Computed values

- Al4 Co1 Pt2 (R$\bar{3}$m): PET-OMat-S (machine-learned potential) bulk elastic modulus 151 GPa
- Fe1 Ni2 Pt2 (R3m): DFT (PBEsol) bulk elastic modulus 241 GPa
- Ag5 Au6 Sn1 (C2/m): SevenNet-l3i5 (machine-learned potential) bulk elastic modulus 109 GPa
- Ag1 Cu1 Sb1 (P4/nmm): vdW-DF3-opt2 bulk elastic modulus 87 GPa
- Cu3 Pt12 W1 (P4/mmm): HSE06 hybrid DFT bulk elastic modulus 253 GPa
- In3 Te8 Tl5 Zr2 (P1): MACE-MPA-0 (machine-learned potential) bulk elastic modulus 12 GPa
- Co2 Ir6 Rh1 (Immm): MACE-MPA-0 (machine-learned potential) bulk elastic modulus 344 GPa
- CoNiCu2 (R3m): DFT (PBEsol) bulk elastic modulus 195 GPa
- MgIn2 (C2/c): SevenNet-l3i5 (machine-learned potential) (remark: doubtful) bulk elastic modulus 35 GPa
- Au1 Ir1 Sr4 (P4/mmm): DFT (PBEsol) bulk elastic modulus 36 GPa
- Mg2Y (I41/amd): MEAM (force field) bulk elastic modulus 41 GPa
- Ta4Ga2C (Pbam): MACE-MPA-0 (machine-learned potential) bulk elastic modulus 172 GPa
- Cl6 In1 Tl1 (C2): BEEF-vdW bulk elastic modulus 14 GPa
- Cd4 S2 Se1 Te1 (I$\bar{4}$): PET-OMat-S+D3(BJ) (machine-learned potential) bulk elastic modulus 52 GPa
- Al1 As2 In3 Sb2 (P3m1): DFT (PBEsol) bulk elastic modulus 50 GPa
- Cu2 Ta1 Zn3 (P4/mmm): PET-MAD-S 1.6 (machine-learned potential) bulk elastic modulus 133 GPa